DFT results

revTPSS predicts that BeCdSn2Sb2As2 (Fmm2) (remark: doubtful: it includes the strain energy of another functional's geometry) has a formation energy from the elements of 0.0 eV per atom. DFT-PBEsol gives In2Al5As4Bi3 (R3m, rhombohedral) a formation energy from the elements of -0.1 eV per atom. PET-MAD-S 1.6 (machine-learned potential) gives Rb2Zn2H4ClF (I4/mmm, tetragonal) a C44 of 27.94 GPa, a ν_VRH of 0.285, a longitudinal acoustic velocity (polycrystalline average) of 4.445 km s⁻¹, a polycrystalline transverse sound velocity of 2.436 km s⁻¹ and a θD from the mean sound velocity of 325.9 K. DFT-PBEsol gives Nb4C3N (P4/mmm, tetragonal) (on the lattice of Hf4C3N) an average DOS within approximately ±0.2 eV of the Fermi level of 0.446 states/eV per atom. PBEsol+DMFT gives TiCuZn (P4mm, tetragonal) (on the lattice of TiRhZn) a calculated energy band gap of 0.0 eV. DFT-PBEsol predicts that V3Mo (Immm, orthorhombic) has a lowest ω_opt(Γ) (< 0 if imaginary) of 210.9 1/cm, an electron-phonon coupling parameter of 0.756 and an electronic mean free path at T = 300 K of 3.228 nm. DFT-PBEsol gives BaSrTiSe4 (P21/m, monoclinic) an incompressibility of 32 GPa. DFT (LDA) predicts that AgPbTeF (P4/nmm) (at 6 GPa) has a calculated minimum direct band gap of 1.441 eV. r2SCAN+SOC gives TaMo3N4 (P-3m1) a formation energy from the elements of -0.6 eV per atom. HSE06+D3(BJ) gives ICl (P21/c, monoclinic) a calculated minimum direct band gap of 2.964 eV. DFT-HSE06 gives ordered Nb0.5Ta0.5SiC2 (P3m1, trigonal) (-0.8% uniaxial strain along [11-20]) an average DOS within approximately ±0.2 eV of the Fermi level of 0.271 states/eV per atom, an energy difference ΔE with respect to the unstrained lattice of 0.842 meV/atom and a uniaxial stress (tension positive) of -2.801 GPa. DFT-HSE06 predicts that RbCuS (P63/mmc, hexagonal) has a calculated minimum direct band gap of 1.517 eV, a harmonic mean of the directional hole effective masses of 0.370 m_0, a polycrystalline shear modulus in the Voigt-Reuss-Hill approximation of 25.87 GPa, an E_Hill of 64.10 GPa, a C11 of 98.08 GPa and a C12 of 31.84 GPa. HSE03 predicts that Au2AgZn (P4/mmm) has an average DOS within approximately ±0.2 eV of the Fermi level of 0.252 states/eV per atom and a mean carrier speed at the Fermi energy of 10.92 10⁵ m/s. HISS predicts that Cu3N (Pm-3m) has a lowest ω_opt(Γ) (< 0 if imaginary) of 110.0 1/cm. SevenNet-0 (machine-learned potential) predicts that Ti2AlN (R-3m) has an atomic volume of 13 Å^3/atom. MN12-SX predicts that AlB2N3 (Cmc21) (at 12 GPa) has a calculated minimum direct band gap of 6.300 eV.